DFT results

α-Al2O3(0001) slab with a fluorinated surface holding 10.2 F per nm², ligand transfer F* + AlH(CH3)2 → H* + AlF(CH3)2, which hands H to a top Al atom (originally bonded to 2 O and 2 F), surface unit cell of 1.37 nm² by r2SCAN+rVV10 (remark: the saddle may be that of another motion; the starting site has a lower form) => r(H-Al) at the TS, bond formed 1.59 angstrom, r(Al-F) at the TS, bond formed 1.76 angstrom, aluminum-hydrogen distance in the transition-state geometry, for the bond that breaks 2.72 angstrom, fluorine-aluminum distance in the transition-state geometry, for the bond that breaks 1.85 angstrom, ν_imag of the transition state (lower bound) 59 cm^-1